Simulation summary

r²SCAN run on cubic Mn2RuGa finished: calculated band gap = 0.0 eV
r²SCAN run on K3Li4Fe2S6 in C2/m, #12 finished: volume = 21 Å³ per atom
HSEsol run on AgAlTeSe in I2_12_12_1, #24 finished: calculated least direct gap = 1.99 eV, calculated band gap with spin-orbit coupling = 1.81 eV, density = 5.29 g/cm³, energy above competing phases = 18 meV/atom
r²SCAN run on TlPb3O4 in P4mm, #99 finished: density = 9.19 g/cm³, energy above competing phases = 85 meV/atom, cohesive energy = 3.78 eV/atom, states at Fermi level = 0.28 per eV per atom
r²SCAN run on LaBN in Cmcm finished: net moment = 0.0 μB per atom
r²SCAN run on Tl3VO4 in Imm2, #44 finished: volume = 20 Å³ per atom
r²SCAN+U run on KCoF3 in Pm-3m, #221 finished: volume = 13 Å³ per atom
r²SCAN+U run on Ba4Mn3O9 in P-6m2 finished: density = 5.87 g/cm³, energy above competing phases = 58 meV/atom
r²SCAN run on Ba3In2P4 in C2/c finished: bulk modulus = 44 GPa
GGA-PBE run on Pr3Cr4Si6C2 in Cmmm, #65 (remark: 4f moments left out) finished: largest atomic moment = 0.91 μB, magnetisation = 0.00 T, size of the spin polarisation at Fermi level = 0.0 %, lead of parallel spins over the best other order = -4 meV per magnetic atom
r²SCAN+rVV10 run on CrMnSb in F-43m finished: volume = 20 Å³ per atom
r²SCAN+U run on CsBaNiO3 in P2_1/m, #11 finished: net moment = 0.0 μB per atom